Calculated properties

Calculations on the etch step *Zn + *OH + HF(g) + H2O(g) → *Zn-F + H2O(g) + H2O(g) (HF turning OH into H2O, with H2O as the proton's relay, with its F going to Zn) on amorphous InGaZnO4 with 6.9 OH per nm² (1.16 nm² cell) with r²SCAN+rVV10 (remark: one patch of a glass that a learned potential made; the surface is metastable, as it has a lower form) yield a zero-point vibrational energy correction to the coadsorption energy of both reactants before reaction of 0.16 eV and a ΔZPE of reaction (separated reactants → separated products) of -0.01 eV.